Computed values

At the optB88-vdW//r2SCAN+rVV10 level, the reaction [CH3O3S]* + Ru(EtCp)2 → EtCp* + [CH3O3S]Ru(EtCp) (Ru(EtCp)2 = bis(ethylcyclopentadienyl)ruthenium) at a full inhibitor layer of methanesulfonic acid (bound by MeSO3H + OH* → CH3SO3* + H2O; 3.4 per nm²) on amorphous SiO$_{2}$ with 4.1 OH/nm² (supercell area of 1.45 nm²) (remark: not checked against measurements; from a constrained structure, not a true saddle; one patch of a glass that a learned potential made; the constraint may raise the top; the slab has a lower form) shows an E$_{TS}$ − E(separated reactants) of 2.42 eV and a reaction barrier from the adsorbed state of 3.42 eV.